First-principles data

Within HSE06, a neutral Nb-on-Co antisite (site 1 of 2) in TiNbCo6 (P-6m2) (24-atom cell) is found to have an electronic density of states near the Fermi level (within about 0.4 eV) of 0.509 states/eV per atom.
In substituting for Sn in Mg2CoSn (P63/mmc) (1 in 8) was studied in mTASK, where its electronic density of states near the Fermi level (within about 0.4 eV) equals 0.648 states/eV per atom.
Within r2SCAN, tetragonal PtAu (P4/mmm) is found to have an electronic density of states near the Fermi level (within about 0.4 eV) of 0.872 states/eV per atom.
Within vdW-DF3-opt2, tetragonal Mg2Y3Ag (P4/mmm) is found to have an electronic density of states near the Fermi level (within about 0.4 eV) of 1.019 states/eV per atom.
A neutral vacancy on the indium sublattice in cubic Ti3In (Fm-3m) (simulation box of 32 atoms) was studied in BEEF-vdW, where its electronic density of states near the Fermi level (within about 0.4 eV) equals 1.328 states/eV per atom, its spin polarization around the Fermi energy equals 1.27 %, its net spin magnetisation per cell equals 14.34 μB and its maximum local spin moment equals 1.371 μB.
Neutral palladium on the platinum site in cubic MgZrPtPd (F-43m) (simulation box of 32 atoms) was studied in HISS, where its electronic density of states near the Fermi level (within about 0.4 eV) equals 0.466 states/eV per atom.
Within LDA, monoclinic ZrGe (C2/c) is found to have an electronic density of states near the Fermi level (within about 0.4 eV) of 0.389 states/eV per atom.
Within r2SCAN, Sb substituting for Ge in Y3Al4Ge2 (P31m) (1 in 6) is found to have an electronic density of states near the Fermi level (within about 0.4 eV) of 0.393 states/eV per atom.
Within optB88-vdW, a vanadium atom occupying a molybdenum lattice site (site 6 of 7) in orthorhombic Ti3Mo13 (Amm2) (1-in-26 replacement) is found to have an electronic density of states near the Fermi level (within about 0.4 eV) of 0.651 states/eV per atom.
A palladium substitutional in alpha-Sn (1-in-32 replacement) was studied in TM, where its electronic density of states near the Fermi level (within about 0.4 eV) equals 0.257 states/eV per atom.
Within PBEsol, a fluorine atom occupying a nitrogen lattice site (site 4 of 5) in triclinic Ti6Cr2C3N5 (P1) (1-in-10 replacement) is found to have an electronic density of states near the Fermi level (within about 0.4 eV) of 0.409 states/eV per atom, a spin polarization around the Fermi energy of 0.97 %, a net spin magnetisation per cell of 6.753 μB and a maximum local spin moment of 1.664 μB.
tetragonal YNiAl5 (P4/mmm) was studied in r2SCAN, where its electronic density of states near the Fermi level (within about 0.4 eV) equals 0.304 states/eV per atom.